Task: estimate the LAK ΔSCF on r²SCAN geometries result for a random atom in amorphous gallium-zinc oxide (1:5 Ga:Zn) (pristine) (remark: not checked against measurements; a learned potential made the glass).
Answer: core-level O 1s binding-energy shift (relative to its element's mean in the defect-free film, highest of 56 sites) 0.92 eV, scatter (1σ) of the core-level O 1s binding-energy shift (over 56 sites) 0.31 eV, core-level O 1s binding-energy shift (relative to its element's mean in the defect-free film, mean over the 3 sites where it's bonded to 2 Ga and 1 Zn) 0.45 eV, core-level O 1s binding-energy shift (relative to its element's mean in the defect-free film, mean over the 6 sites where it's bonded to 1 Ga and 2 Zn) -0.09 eV, core-level O 1s binding-energy shift (relative to its element's mean in the defect-free film, mean over the 22 sites where it's bonded to 1 Ga and 3 Zn) 0.23 eV and core-level O 1s binding-energy shift (relative to its element's mean in the defect-free film, mean over the 24 sites where it's bonded to 4 Zn) -0.02 eV

Q: What does HSE06 on r²SCAN+rVV10 geometries give for polar orthorhombic (Pca21) HfO2 with Al on 6.25% of the cation sites and H on 3.12% of the anion sites (stress-free, one quasi-random Hf30Al2O62H2 cell, uniform polarization reversal with the polar and spacer layers swapping roles) (remark: another path to the same state is lower)?
A: The computed band gap (at the transition state) is 6.11 eV.

Q: What does r²SCAN give for a V_O carrying 2 extra H atoms near the Al₂O₃/Ge(001) heterointerface (0.4 Å into amorphous Al₂O₃ from interface 1, the upper Ge(001) face against Al₂O₃) (remark: one site in one model; one charge is only metastable; the same calculation in HSE06 missed its lab check)?
A: The transition level above valence band of Ge (-1/-2) is 0.56 eV.

Q: What does B3LYP-D4/C-PCM give for the third transition state in the aqueous cleavage of the Sn-O bond of Sn(OH)3-OSi(OH)3 (a cluster model of a silicate of Sn) by HF2⁻ (3 further explicit waters, etchant at 1 mol/L, a path on which the metal first binds the new group; at this point: Sn-O breaks)?
A: The Sn-O distance (bond to the leaving group) is 3.029 Å and the magnitude of the imaginary frequency is 58 cm-1.